Computed values

* NH2 adsorbed on α-cristobalite SiO2(101) with 4.9 OCH3 per nm², coverage 0.61 per nm², intact: r2SCAN+rVV10 (remark: not checked against measurements; at best metastable, as a reacted form is lower in r2SCAN+rVV10) adsorbate binding energy E_b (more negative = stronger binding) -0.33 eV
* reaction Mo((CH3)3CN)2(N(CH3)2)(NH2)* → Mo((CH3)3CN)2(HN(CH3)2)(NH)* on Mo/N-terminated β-Mo2N(001): harmonic transition-state theory on r2SCAN+rVV10//rev-vdW-DF2 (remark: the same calculation in rev-vdW-DF2 missed its lab check on barriers) log10 of the reverse rate coefficient in s⁻¹ at 300 °C 9.0
* amorphous LaAlO3, reaction Al-O + H2O → Al-OH + H-O of one molecule with one Al-O bond, lowest found in a search over such bonds: r2SCAN+rVV10 (remark: barely checked against measurements; a learned potential made the glass; probably about 0.2 eV too low, to judge by coupled cluster on molecules; the search is unsure in glasses with a metal; the molecule may have easier ways to react; the attacked bond doesn't fully break; the energy may include a settling of the glass) TS energy (relative to the isolated molecule and bare glass) -0.33 eV
* AlN, Ca_Al-Zn_Al, charge 0, spin 1, about C1 symmetry, nucleus: Zn with 4 N at 1.98 to 2.04 Å, part of the defect, 3.96 Å from the atom with the most spin: HSE06 (remark: the isotropic part lacks core polarization) ⁶⁷Zn isotropic hyperfine interaction A_iso -14.1 MHz, ⁶⁷Zn dipolar hyperfine coupling T (A∥ = a_iso + 2T) 2.01 MHz
* fluorinated monoclinic HfO₂(1̄11) surface at a F coverage of 18.3 nm⁻², ligand transfer F* + TiCl4 → Cl* + TiFCl3, which hands Cl to a top Hf atom (originally bonded to 5 F and 3 O; already with 2 Cl in place of as many F; already 2.8 Å from its original site), lateral cell area of 1.31 nm²: HSE06-D3(BJ)//r2SCAN+rVV10 (remark: r2SCAN+rVV10 missed its lab check on barriers; a higher saddle may lie on the way; a ligand has nearly transferred in the adsorbed state; a lower path may exist; the barrier may be largely the molecule's release from another site; the starting surface has a lower form; the surface is metastable, as it has a lower form) activation energy from the adsorbed state 1.54 eV
* non-crystalline In–Ga–Zn oxide with [In]:[Ga]:[Zn] = 2:1:1, O atom (bonded to 3 In and 1 Ga at 1.89 to 2.62 Å), pristine structure from quench run 8: LAK on r2SCAN geometries (remark: such values missed their lab check; a learned potential made the glass; the sign means little, as η is near 1) oxygen-17 quadrupolar coupling C_Q -3.72 MHz
* clean (101̄0)-oriented GaN surface, O atom (bonded to H and O, and to Ga of the surface) of intact adsorbed H2O2, surface coverage 1.01 nm⁻²: r2SCAN ΔSCF on r2SCAN+rVV10 geometries (remark: its lab check passed, but had no case like this; at best metastable, as a reacted form is lower; less sure, as electrons probably drifted into a level that the hole pulls down) binding energy E_b of the oxygen 1s level with respect to the vacuum level of the surface without adsorbates (calibrated to one measured line) 539.56 eV
* decomposition of surface-bound IrH(PF₃)₄ to surface-bound Ir(PF₃)₄ and H on Ir(111) with 3.7 coadsorbed N atoms per nm², simulation cell of 1.61 nm² in the surface plane: optB88-vdW//rev-vdW-DF2 (remark: this method puts whole depositions too far uphill; an adsorbed state may be short-lived) ΔE_rxn (species adsorbed separately) -0.53 eV
* gaseous NiCp2, name: bis(cyclopentadienyl)nickel: binary-encounter-Bethe (BEB) theory on G0W0 levels//ωB97X-D3(BJ) (remark: not checked against measurements) maximum total electron ionization cross section σ_max 28.0 Å², energy of the electron-impact ionisation cross-section maximum 76 eV
* (001)-oriented monoclinic ZrO₂ after surface hydroxylation (7.5 × 10¹⁴ OH/cm² in bridging sites), surface O atom (bonded to H and 2 Zr, and to Zr of the adsorbate; level with the adsorbate-free surface's top heavy atom) beside the adsorbed product of the step O-H* + Zr(NEtMe)4 → O-Zr(NEtMe)3* + HNEtMe, surface coverage 0.93 nm⁻²: PBEsol ΔSCF on r2SCAN+rVV10 geometries (remark: its lab check passed, but had no case like this; the product may have lower forms) binding energy E_b of the oxygen 1s level with respect to the vacuum level of the surface without adsorbates (calibrated to one measured line) 536.84 eV, O 1s BE shift from the substrate signal 1.70 eV
* amorphous Ga-Zn oxide (Ga:Zn = 1:2), O atom (bonded to 1 Ga and 3 Zn; 3.84 Å from the defect) at interstitial H (charge -1; as a hydroxyl; nearest metals Zn at 2.4 Å, Zn at 2.5 Å, Ga at 2.6 Å, Zn at 2.7 Å and Ga at 3.2 Å): HSE06 on r2SCAN geometries (remark: such values missed their lab check; a learned potential made the glass; the structure isn't a minimum in HSE06; metals trap two of the electrons, and in HSE06 such forms are almost never as stable as charge +1; includes a lasting rearrangement of the glass) oxygen-17 quadrupolar coupling C_Q -2.45 MHz
* the reaction Ru(C6H6)(chd)* → Ru(cyclo[CCHCHCHCHCH])(chd)* + H* on Ru(0001) precovered with 7.5 CO per nm², 1.59 nm² cell, chd: 1,3-cyclohexadiene: harmonic transition-state theory on r2SCAN+rVV10//rev-vdW-DF2 (remark: the same calculation in rev-vdW-DF2 missed its lab check on clean surfaces' barriers) log10 k_f(200 °C) in s⁻¹ 2.7, log10 k_f(300 °C) in s⁻¹ 4.6, log10 k_f(400 °C) in s⁻¹ 6.0
* hydroxylated anatase TiO₂(001) with 4.7 terminal OH/nm², reaction OH* + EtOH → OEt* + H2O (surface group's replacement), 1.28 nm² slab cell: ωB97M-V//r2SCAN+rVV10 (remark: not checked against measurements) activation energy from the adsorbed state 0.39 eV, energy of the transition state above the separated reactants -0.35 eV, energy barrier of the reverse surface reaction, from adsorbed products 0.23 eV, overall energy barrier including desorption (largest rise from any state to a later one) 0.50 eV
* amorphous InGaZnO₄ with 6.9 OH/nm², band of the bend of OH bonded to Ga and In (the higher in wavenumber of 2 such; one mode per cell) at the reacting site before the step O-MoO2Cl* + H2O → O-MoO2(OH)* + HCl (earlier: MoO2Cl2 binds at O-H and loses Cl as HCl), lateral cell size 1.2 nm²: PBEsol (remark: such values missed their lab check in r2SCAN+rVV10; one small patch, and a learned potential made the glass) harmonic frequency 1123 cm⁻¹
* non-crystalline In–Ga–Zn oxide with [In]:[Ga]:[Zn] = 1:4:1, O atom (bonded to 2 Ga and 1 Zn at 1.82 to 1.98 Å) (the lower in coupling of 2 such), pristine structure from quench run 3: LAK on r2SCAN geometries (remark: such values missed their lab check; a learned potential made the glass) oxygen-17 quadrupolar coupling C_Q 5.08 MHz
* oxygen vacancy with incorporated fluorine near the interface between amorphous ZrO₂ and the amorphous Al₂O₃ beneath it, 1.9 Å from interface 1 on the amorphous Al₂O₃ side: r2SCAN (remark: one site in one model; a lower structure may be missing; not checked against measurements) energy of reaction for passivation, atoms referenced to F₂ molecules, Fermi energy at midgap of a-ZrO₂ (negative = exothermic) -3.83 eV, E_reaction (passivation by HF, −1/2 H₂) at E_F = E_midgap of a-ZrO₂, negative for exothermic -1.02 eV
* a-Si₂N₂O (1.7 NH₂ nm⁻², 3.4 OH nm⁻², 3.4 NH nm⁻²), etch step (*N)(*O)2Si(NH2) + HF(g) + H2O(g) → (*O)2SiF(NH2) + *NH + H2O(g) (HF breaking the Si-N back bond, with H2O as the proton's relay), Si site, starting coordination 2 O (1.63, 1.64 Å) + 2 N (1.71, 1.72 Å), rupture of the 1.72 Å bond, lateral cell area 1.18 nm²: r2SCAN+rVV10 (remark: its edge-sharing tetrahedra may be unusually reactive; one patch of a glass that a learned potential made; one site of one small amorphous model; the surface is metastable, as it has a lower form) d(Si–F) of the new bond in the product 1.61 angstrom, d(N–H) of the new bond in the product 1.01 angstrom
* Nb (Im3̄m), fully relaxed (110)[001] shear deformation: r2SCAN Cauchy shear stress τ under 1.4% shear deformation 0.13 GPa, Cauchy shear stress τ under 2.4% shear deformation 0.17 GPa
* Si, Te_Si-Oᵢ, charge +1, spin 1/2, about Cs symmetry, nucleus: Si with 3 Si at 2.33 to 2.34 Å and 1 Te at 2.58 Å, 4.44 Å from the atom with the most spin: HSE06 (remark: probably depends on the cell's size; the isotropic part lacks core polarization) ²⁹Si principal hyperfine coupling constant (smallest in magnitude) -0.53 MHz, ²⁹Si hyperfine parameter A_2 (principal values ordered by magnitude) -0.80 MHz, ²⁹Si HF tensor principal value A_ii (largest in magnitude) -22.0 MHz
* a-Ga-Zn-O (cation ratio Ga:Zn = 1:1), O atom (neighbours Ga at 1.82 Å (which has 4 O), Zn at 1.89 Å (3 O), Ga at 1.89 Å (4 O); 2.89 Å from the defect) at an O vacancy (charge +2; the missing O was bonded to 2 Ga and 2 Zn; nearest metals Ga at 1.9 Å, Zn at 2.2 Å, Zn at 2.3 Å, Ga at 3.3 Å and Zn at 3.6 Å): LAK on r2SCAN geometries (remark: such values missed their lab check; a learned potential made the glass; includes a lasting rearrangement of the glass) oxygen-17 quadrupolar coupling C_Q 5.59 MHz, asymmetry parameter η of the electric field gradient tensor 0.77
* gas-phase reaction WOF₄ + (CH₃)₂NNH₂ → WO(CH₃N(CH₃)NH)F₃ + HF: ωB97X-D3(BJ) internuclear separation of the reacting W–F bond in the first reactant 1.85 angstrom, Mayer bond order of the reacting W-F bond in the first reactant 1.02, Hirshfeld stockholder charge of the first reactant's tungsten atom 1.01 e, d(H–N) of the reacting bond in the second reactant 1.01 angstrom, Mayer bond order in reactant 2 of the H–N bond involved in the reaction 0.99
* gas-phase reaction Mo(MeCp)(CO)(NO) + Si(OH)(CH3)(OSiH3)2 → MoH(OSi(CH3)(OSiH3)2)(MeCp)(CO)(NO), second reactant: a molecular model of a silanol beside a methyl; surface modeled: a low-k organosilicate: transition-state theory with Eckart tunneling on PW6B95-D3(BJ)//ωB97X-D3(BJ) (remark: not checked against measurements; overstated, as the saddle lies below the reactants) log₁₀ of the second-order rate constant (cm³ molecule⁻¹ s⁻¹) in the infinite-pressure limit at 100 °C -12.3, log₁₀ of the second-order rate constant (cm³ molecule⁻¹ s⁻¹) in the infinite-pressure limit at 200 °C -13.4, log₁₀ of the second-order rate constant (cm³ molecule⁻¹ s⁻¹) in the infinite-pressure limit at 300 °C -14.1, log₁₀ of the second-order rate constant (cm³ molecule⁻¹ s⁻¹) in the infinite-pressure limit at 400 °C -14.6
* a-SiO₂/a-InGaZnO₄ stack (model 2), Zn atom (bonded to 3 O at 1.90 to 2.11 Å and 1 N at 1.96 Å; bonded to the added N; 1.3 Å into the amorphous InGaZnO4 from the interface) at an O vacancy with added N (charge +1; 2.2 Å into the amorphous InGaZnO4 from the interface) in a stack: PBEsol ΔSCF on HSE06 geometries (remark: atoms' shifts narrowly missed their lab check; one small model of the interface; includes a wider rearrangement of the stack; atoms move off their sites) Zn 2p binding energy shift relative to the average inside the defect-free amorphous InGaZnO₄ 0.49 eV, initial-state Zn 2p CLS vs. the mean line of the defect-free a-InGaZnO₄ interior 0.52 eV, Zn 2p binding energy shift arising from final-state effects, relative to the average line inside the amorphous InGaZnO₄ in the absence of the defect -0.03 eV
* (OH + H)/Ge(100)-(2×1) (one pair per dimer, all OH on one side of the row), Ti atom (in Cl3Ti; bonded to 3 Cl, and to O of the surface) of the adsorbed product of the step O-H* + TiCl4 → O-TiCl3* + HCl, surface coverage 0.78 nm⁻²: HSE06 ΔSCF on r2SCAN+rVV10 geometries (remark: its lab check passed, but had no case like this; its calibration, in a metal, may not carry over; the product may have lower forms; less sure, as electrons probably drifted into a level that the hole pulls down; less sure for a transition metal in a compound) binding energy E_b of the titanium 2p3/2 level with respect to the vacuum level of the surface without adsorbates (calibrated to one measured line) 461.90 eV
* GaN etching by aqueous HF₂⁻ plus NH₄⁺ (cluster Ga(OH)₂(H₂O)-NHGa(OH)₂(H₂O), Ga-N bond broken), +3 explicit H2O, 1 M etchant in already associated form, alternative to the lowest route found, entering ligand binds the metal first: ωB97M-V/C-PCM//B3LYP-D4 (remark: this method missed its lab check; the metal has fewer neighbors than in many solids, so may react far more easily than its film; the metal may hold too few waters; ωB97M-V's barriers on metals are below measured ones; forms with a further bridge, which can be much lower, were left out) ΔG‡ at 25 °C (maximum rise in G from the reactants or any prior minimum) 77.5 kJ mol⁻¹
* Al₂Au (Fm3̄m), vacancy-mediated migration of Ca, substituting for Al, as a complex with a vacant Al site: optB86b-vdW on r2SCAN geometries (remark: not checked against measurements; activation energies built on it missed their lab check) migration barrier in all three dimensions 1.14 eV, energy of the highest solute–vacancy exchange transition state above the lowest-energy solute–vacancy pair 1.14 eV
* a-In-Ga-O (cation ratio In:Ga = 1:1), O atom (bonded to 3 In; 3.00 Å from the defect) at an O vacancy (charge +2; the missing O was bonded to 3 In and 1 Ga; nearest metals In at 2.4 Å, In at 2.4 Å, Ga at 2.5 Å, In at 2.6 Å and Ga at 3.1 Å): r2SCAN (remark: such values missed their lab check; a learned potential made the glass; includes a lasting rearrangement of the glass) oxygen-17 quadrupolar coupling C_Q 5.54 MHz, asymmetry parameter η of the electric field gradient tensor 0.28
* the aqueous cleavage of the Si-Si bond of SiH2F-SiH3 (a cluster model of silicon) by OH⁻ with N(CH3)4⁺, 3 further explicit waters, etchant at 1 mol/L, its parts already together, associative path: r2SCAN-D4/SMD//B3LYP-D4 (remark: this method missed its lab check) ΔG_RC relative to isolated reactants (T = 25 °C) 28.4 kJ mol⁻¹, ΔG of the adduct intermediate with respect to the separate reactants at 25 °C -17.5 kJ mol⁻¹, ΔG(TS2) vs. separated reactants (Si-Si breaks, H transfer, 25 °C) 8.2 kJ mol⁻¹, relative free energy of the product complex (PC) at 25 °C, with the sum of the isolated reactants set to zero -122.2 kJ mol⁻¹
* gaseous BCl2(NC4H8), name: dichloro(pyrrolidino)borane: ωB97M-V//ωB97X-D3(BJ) (remark: not checked against measurements) adiabatic IP 8.82 eV
* O-deficient t-HfO₂ (P42/nmc) with 1.56% of O sites vacant and uncompensated, lattice-matched to the (001) plane of the polar phase at 0% biaxial strain, in its own lowest-energy orientation, Hf₃₂O₆₃ supercell: PBEsol (remark: the same calculation in r2SCAN+rVV10 missed its lab check) total energy difference with respect to the Pca2_1 ferroelectric film 78.1 meV per formula unit
* Cu(hfac)(cod)* → Cu(cyclo[CCH₂CH₂CHCHCH₂CH₂CH])(hfac)* + H* on the Al-terminated θ-CuAl₂(001) surface with 3.8 CH₃ nm⁻² preadsorbed, 1.83 nm² cell, cod: 1,5-cyclooctadiene, hfac: hexafluoroacetylacetonate: harmonic transition-state theory on r2SCAN+rVV10//rev-vdW-DF2 (remark: the same calculation in rev-vdW-DF2 missed its lab check on clean surfaces' barriers; the surface itself rearranges; the search may have missed a lower arrangement of the layer; the barrier may be too low, as DFT didn't follow the whole path; may be too fast, as any rise to the separated fragments isn't counted) log₁₀ of the reaction probability per gas-surface collision at 300 °C, without blocking by the layer 0.0
* bare W(110), band of the C-H stretch of CH bonded to two C and three W (one mode per cell) at the reacting site after the step RuCp2 → Ru(C5H5)* + C5H5*, 1.1 nm² cell: PBEsol (remark: such values missed their lab check in r2SCAN+rVV10; the product may have lower forms) harmonic frequency 2770 cm⁻¹